formula, space group, theory, remark, result
Ag4 Cd2 Ge1 S8 Si1, "Pm, monoclinic", PET-OMAD-S+D3(BJ) (machine-learned potential), -, arithmetic mean of the Voigt and Reuss shear moduli 15.19 GPa; polycrystalline Young's modulus (Hill) 42.35 GPa; maximum zone-centre phonon frequency ω_max of the modelled cell 520.9 cm^-1; ΔE_mix vs. Pmn21 Ag2CdSiS4 and Pmn21 Ag2CdGeS4 0.389 meV per atom; ν_H 0.394; longitudinal sound velocity v_l (polycrystalline) 4.176 km s⁻¹
Co3 Ni5, "Cmmm, orthorhombic", MEAM (force field), -, arithmetic mean of the Voigt and Reuss shear moduli 93.95 GPa; polycrystalline Young's modulus (Hill) 243.9 GPa; ν_H 0.298; longitudinal sound velocity v_l (polycrystalline) 6.065 km s⁻¹; isotropic aggregate V_S 3.254 km s⁻¹; Debye characteristic temperature from elastic data 486.4 K
As2 Cu1 Mn2 O8, "P-1, triclinic", PBEsol, -, arithmetic mean of the Voigt and Reuss shear moduli 26.41 GPa; polycrystalline Young's modulus (Hill) 70.72 GPa; maximum site-projected spin moment 3.889 μB; ν_H 0.339; longitudinal sound velocity v_l (polycrystalline) 4.842 km s⁻¹; isotropic aggregate V_S 2.391 km s⁻¹
Hf6 Sb2 V1, "P-62m, hexagonal", MACE-MPA-0 (machine-learned potential), -, arithmetic mean of the Voigt and Reuss shear moduli 45.04 GPa; polycrystalline Young's modulus (Hill) 118.0 GPa; second-order elastic constant C11 153.9 GPa; second-order elastic constant C12 78.88 GPa; second-order elastic constant C13 84.06 GPa; second-order elastic constant C33 129.9 GPa
Hf1 Ni6 Zn1, "P-6m2, hexagonal", HSE06, doubtful, arithmetic mean of the Voigt and Reuss shear moduli 53.31 GPa; polycrystalline Young's modulus (Hill) 144.4 GPa; second-order elastic constant C11 232.6 GPa; second-order elastic constant C12 159.6 GPa; second-order elastic constant C13 100.5 GPa; second-order elastic constant C33 299.0 GPa
Ga2PAs, P4/mmm, GFN1-xTB (tight binding), -, arithmetic mean of the Voigt and Reuss shear moduli 28.77 GPa; polycrystalline Young's modulus (Hill) 76.37 GPa; second-order elastic constant C11 107.2 GPa; second-order elastic constant C12 60.45 GPa; second-order elastic constant C13 49.31 GPa; second-order elastic constant C33 130.7 GPa
Ca9 In4, "I4/m, tetragonal", PET-OMat-S (machine-learned potential), -, arithmetic mean of the Voigt and Reuss shear moduli 9.74 GPa; polycrystalline Young's modulus (Hill) 25.96 GPa; second-order elastic constant C11 35.70 GPa; second-order elastic constant C12 21.44 GPa; second-order elastic constant C13 17.66 GPa; second-order elastic constant C33 49.32 GPa
Cs2BaI4, C2/m, PET-MAD-S 1.6 (machine-learned potential), -, arithmetic mean of the Voigt and Reuss shear moduli 6.00 GPa; polycrystalline Young's modulus (Hill) 15.25 GPa; ν_H 0.271; longitudinal sound velocity v_l (polycrystalline) 2.151 km s⁻¹; isotropic aggregate V_S 1.206 km s⁻¹; Debye characteristic temperature from elastic data 106.8 K
Ge2 Ta1 Ti1 Zr1, "Cmmm, orthorhombic", PET-OMat-S (machine-learned potential), -, arithmetic mean of the Voigt and Reuss shear moduli 87.26 GPa; polycrystalline Young's modulus (Hill) 218.2 GPa; maximum zone-centre phonon frequency ω_max of the modelled cell 300.5 cm^-1; ΔE_mix vs. P4/mbm Ti2TaGe2 and P4/mbm Zr2TaGe2 18.76 meV per atom; ν_H 0.250; longitudinal sound velocity v_l (polycrystalline) 5.441 km s⁻¹
Fe3CoNi6, P21/m, MEAM (force field), -, arithmetic mean of the Voigt and Reuss shear moduli 80.63 GPa; polycrystalline Young's modulus (Hill) 210.6 GPa; ν_H 0.306; longitudinal sound velocity v_l (polycrystalline) 5.835 km s⁻¹; isotropic aggregate V_S 3.084 km s⁻¹; Debye characteristic temperature from elastic data 456.9 K
Co1 Mn1 Ni8 Pd2, "P-1, triclinic", SevenNet-l3i5 (machine-learned potential), -, arithmetic mean of the Voigt and Reuss shear moduli 60.79 GPa; polycrystalline Young's modulus (Hill) 162.8 GPa; maximum zone-centre phonon frequency ω_max of the modelled cell 283.0 cm^-1; ΔE_mix vs. C2/m CoPdNi4 and C2/m MnPdNi4 -1.125 meV per atom; ν_H 0.339; longitudinal sound velocity v_l (polycrystalline) 5.156 km s⁻¹
Ge1 Hf1 Pd1, "Pnma, orthorhombic", PET-OMat-S+D3(BJ) (machine-learned potential), -, arithmetic mean of the Voigt and Reuss shear moduli 77.00 GPa; polycrystalline Young's modulus (Hill) 200.0 GPa; maximum zone-centre phonon frequency ω_max of the modelled cell 253.7 cm^-1; ν_H 0.298; longitudinal sound velocity v_l (polycrystalline) 4.727 km s⁻¹; isotropic aggregate V_S 2.534 km s⁻¹
Au3 Cu2 Pd1 Sn8, "Pm, monoclinic", PET-MAD-S 1.6 (machine-learned potential), -, arithmetic mean of the Voigt and Reuss shear moduli 24.11 GPa; polycrystalline Young's modulus (Hill) 65.71 GPa; maximum zone-centre phonon frequency ω_max of the modelled cell 201.3 cm^-1; ΔE_mix vs. R-3m Pd2CuSn4 and R-3m Au2CuSn4 -2.323 meV per atom; ν_H 0.362; longitudinal sound velocity v_l (polycrystalline) 3.436 km s⁻¹
C4 Mo1 Si3, "Pmm2, orthorhombic", PET-MAD-S 1.6 (machine-learned potential), -, arithmetic mean of the Voigt and Reuss shear moduli 118.5 GPa; polycrystalline Young's modulus (Hill) 299.2 GPa; ν_H 0.263
S2 Sc3, "R-3m, rhombohedral", MACE-MPA-0 (machine-learned potential), -, arithmetic mean of the Voigt and Reuss shear moduli 49.54 GPa; polycrystalline Young's modulus (Hill) 124.0 GPa; second-order elastic constant C11 148.1 GPa; second-order elastic constant C12 32.28 GPa; second-order elastic constant C13 58.21 GPa; second-order elastic constant C33 159.8 GPa
Mo3 Ni4 Ru6 Ta3, "Fmm2, orthorhombic", MACE-MPA-0 (machine-learned potential), -, arithmetic mean of the Voigt and Reuss shear moduli 83.83 GPa; polycrystalline Young's modulus (Hill) 225.8 GPa; maximum zone-centre phonon frequency ω_max of the modelled cell 205.1 cm^-1; ΔE_mix vs. P4mm Ru3Mo3Ni2 and P4mm Ru3Ta3Ni2 -25.53 meV per atom; ν_H 0.347; longitudinal sound velocity v_l (polycrystalline) 5.396 km s⁻¹
Ta2MnFe, P4/mmm, MACE-MPA-0 (machine-learned potential), -, arithmetic mean of the Voigt and Reuss shear moduli 99.82 GPa; polycrystalline Young's modulus (Hill) 263.3 GPa; second-order elastic constant C11 386.0 GPa; second-order elastic constant C12 164.2 GPa; second-order elastic constant C13 169.6 GPa; second-order elastic constant C33 400.4 GPa
Ni2 Y1 Zn1, "Pmma, orthorhombic", MACE-MPA-0 (machine-learned potential), -, arithmetic mean of the Voigt and Reuss shear moduli 42.23 GPa; polycrystalline Young's modulus (Hill) 109.8 GPa; ν_H 0.300
Ga3 Ge1 La3, "Imm2, orthorhombic", SevenNet-0 (machine-learned potential), -, arithmetic mean of the Voigt and Reuss shear moduli 16.74 GPa; polycrystalline Young's modulus (Hill) 45.72 GPa; ν_H 0.365; longitudinal sound velocity v_l (polycrystalline) 3.547 km s⁻¹; isotropic aggregate V_S 1.634 km s⁻¹; Debye characteristic temperature from elastic data 184.0 K
W4Mo3, C2/m, EAM (force field), -, arithmetic mean of the Voigt and Reuss shear moduli 141.9 GPa; polycrystalline Young's modulus (Hill) 366.2 GPa; ν_H 0.290; longitudinal sound velocity v_l (polycrystalline) 5.603 km s⁻¹; isotropic aggregate V_S 3.046 km s⁻¹; Debye characteristic temperature from elastic data 402.6 K
At4 Ta1, "C2/m, monoclinic", rVV10, -, arithmetic mean of the Voigt and Reuss shear moduli 9.58 GPa; polycrystalline Young's modulus (Hill) 24.92 GPa; ν_H 0.300
CaSn2Te3, Immm, PET-OMat-S (machine-learned potential), -, arithmetic mean of the Voigt and Reuss shear moduli 21.37 GPa; polycrystalline Young's modulus (Hill) 54.10 GPa; ν_H 0.266; longitudinal sound velocity v_l (polycrystalline) 3.488 km s⁻¹; isotropic aggregate V_S 1.970 km s⁻¹; Debye characteristic temperature from elastic data 203.0 K
Ga4 La3 Pd1 Pt3, "Imm2, orthorhombic", PET-MAD-S 1.6 (machine-learned potential), -, arithmetic mean of the Voigt and Reuss shear moduli 16.41 GPa; polycrystalline Young's modulus (Hill) 46.26 GPa; maximum zone-centre phonon frequency ω_max of the modelled cell 204.1 cm^-1; ΔE_mix vs. Immm La3Pd4Ga4 and Immm La3Pt4Ga4 -19.00 meV per atom; ν_H 0.410; longitudinal sound velocity v_l (polycrystalline) 3.315 km s⁻¹
La2 O5 Sr2, "Cmce, orthorhombic", MACE-MPA-0 (machine-learned potential), -, arithmetic mean of the Voigt and Reuss shear moduli 45.24 GPa; polycrystalline Young's modulus (Hill) 117.9 GPa; ν_H 0.303; longitudinal sound velocity v_l (polycrystalline) 5.132 km s⁻¹; isotropic aggregate V_S 2.728 km s⁻¹; Debye characteristic temperature from elastic data 358.8 K